DFT results

Calculations on Mg3TiRh4 (P4/mmm) with PBEsol (remark: without LO-TO splitting) yield a highest optical phonon frequency at Γ of 347 1/cm.
With r2SCAN, we obtain for NbTaCs6Se8 (P-43m) (fixed Cs6TaNbPo8 cell) an average distance from each atom to its closest neighbor of 2.956 Å and a mean first-shell distance at the Se site of 2.423 Å.
With r2SCAN, we obtain for Nb2SeS (Cm) a mean density of states in a window of roughly ±0.4 eV centred on E_F of 0.613 states/eV per atom.
Calculations on InBiOS2 (P4/nmm) with MACE-MPA-0+D3(BJ) (machine-learned potential) yield a lowest q = 0 optical phonon frequency ν_opt (minus sign if imaginary) of 13.54 1/cm.
Calculations on SnCuNi2 (P4/mmm) with HSE06 yield a mean density of states in a window of roughly ±0.2 eV centred on E_F of 0.313 states/eV per atom and an average electron speed at the Fermi level of 8.001 10⁵ m/s.
With r2SCAN, we obtain for TiNbRh6Tl4 (Cmmm) a mean density of states in a window of roughly ±0.4 eV centred on E_F of 0.616 states/eV per atom.
Calculations on Cu2HgGeSeTe3 (Cm) with HSE06 (remark: doubtful) yield a calculated band gap of 0.25 eV.
Calculations on SnCoIrV (F-43m) with SOGGA yield a calculated band gap of 0.00 eV.
Calculations on C3H5As3O8 (Cmc21) with HSE06+D3(BJ) yield a volume of 11.1 A^3/atom.
With HSE06, we obtain for Hf5ZrC2P2 (Amm2) (+1.5% biaxial strain in the (100) plane) a volume of 16.3 A^3/atom.
Calculations on PuB12 (Fm-3m) with PBEsol+D3(BJ)-ATM yield a mean density of states in a window of roughly ±0.4 eV centred on E_F of 0.245 states/eV per atom, a spin polarization near E_F of 25.57 % and a largest local magnetic moment (spin contribution) of 3.949 μ_B.
With WC, we obtain for Fe2InN (P63/mmc) a mean density of states in a window of roughly ±0.2 eV centred on E_F of 0.444 states/eV per atom, a spin polarization near E_F of -13.01 % and a largest local magnetic moment (spin contribution) of 0.853 μ_B.